First-principles data

1. Cr6N2AsP in I-42m: WC calculated band gap 0.00 eV
2. CdSr2Sb2(100) slab in Cmc21, No. 36, 4.7 Å film: PBEsol electron affinity 3.29 eV